## La-Pt-Au-Zn compound LaPtAuZn2 (P4/nmm, No. 129)
DFT-r2SCAN results
remark: doubtful
lattice parameter a: 4.263 Å
c-axis lattice parameter: 10.99 Å